Calculated properties

crystal & symmetry & case & functional & remark & result \\
\hline
InGaZnO$_{4}$ (indium gallium zinc oxide) & P2/m & $\mathrm{Mn_{Ga}}$ defect, Ga and Zn ordered in rows, charge 0, spin 2, about Cs symmetry, nucleus: In with 6 O at 2.14 to 2.25 Å, 3.63 Å from the atom with the most spin, mean of 2 alike & DD-PBE0 on HSE06 geometries & the isotropic part lacks core polarization & ¹¹⁵In isotropic hyperfine constant 9.40 MHz; axial hyperfine parameter b for indium-115 (with A∥ = a + 2b) 0.74 MHz \\
φ-AgIn$_{2}$ & - & - & r2SCAN & not checked against measurements & combined area of the spin-up and spin-down Fermi surfaces 31.9 Å⁻²; average Fermi velocity 13.1 ×10⁵ m/s; g(E$_{F}$), electronic density of states per atom at the Fermi level 0.367 states/(eV atom) \\